Computed values

PBEsol predicts that TiTaW3Cd (space group P4/nmm, No. 129) has a D_calc of 14.76 g/cm3, a formation energy with respect to competing phases of 31 meV atom⁻¹ and a density of states at the Fermi energy of 0.55 per eV per atom.
r2SCAN+rVV10 predicts that Hf4ZnPb2 (space group Cmmm) has a formation enthalpy of -0.10 eV per atom.
a learned potential, on a structure that the potential relaxed and DFT didn't gives Cs3Zn2As2 (space group R-3m, No. 166) a volume after relaxation with a machine-learning interatomic potential instead of DFT of 36.65 Å3/atom, a ΔEf with both energy and relaxation from an ML potential instead of DFT of -0.424 eV per atom and a machine-learned force field energy above the hull of competing phases (MLFF-optimised geometry, not optimised by DFT) of 76 meV atom⁻¹.
r2SCAN predicts that TlLaO2 (space group R-3m) has a formation enthalpy of -2.44 eV per atom.
DD-RSH-CAM with spin-orbit coupling predicts that Y3BiO6 (space group P-1, No. 2) has a computed Eg of 5.28 eV.
r2SCAN+rVV10 gives SeO2 (space group Pna21, No. 33) a compression modulus of 23 GPa.
r2SCAN gives NaIr2B2 (space group I4/mmm, No. 139) a volume of 15.6 Å3/atom.
r2SCAN gives Zr4CN3 (space group R-3m, No. 166) a volume of 12.3 Å3/atom.
r2SCAN gives La4Cu3Si3I (space group P-6m2, No. 187) a shear modulus of 41 GPa and an E of 102 GPa.
a search for hops corrected in HSE06 (with a learned potential, which alone relaxed some or all structures) predicts that Mg2ZnO3 (space group I4/mmm, No. 139) (ion: H, by: interstitial, directions: 1) (remark: here with no correction for the supercell's size) has a lowest barrier to long-range interstitial H migration with the HSE06 hybrid functional of 0.4 eV.
r2SCAN predicts that hexagonal-diamond Ge has a formation enthalpy of 0.02 eV per atom.
r2SCAN+rVV10 predicts that Bi2O3 (space group Pnma, No. 62) has a total magnetic moment per atom of 0.00 Bohr magnetons per atom.
r2SCAN predicts that a neutral scandium vacancy (VSc) in ScAl (space group R-3m, No. 166) (Sc-rich) has an energy of formation of 1.64 eV.
r2SCAN+rVV10 predicts that a (100)-oriented surface of Gd4IrTe3 (space group I-43m, No. 217) has a work function φ of 3.23 eV.
r2SCAN+rVV10 predicts that TaNi2Te2 (space group Pnma, No. 62) has a shear modulus of 28 GPa and an E of 72 GPa.
r2SCAN predicts that Rh2InPb (space group Fm-3m, No. 225) has a highest magnetic moment on any atom of 0.32 μ_B, a magnetization of 0.11 T, an abs((N_↑ − N_↓)/(N_↑ + N_↓)) at EF of 20 % and an energy of the lowest non-ferromagnetic order relative to the ferromagnetic state of 6 meV per magnetic atom.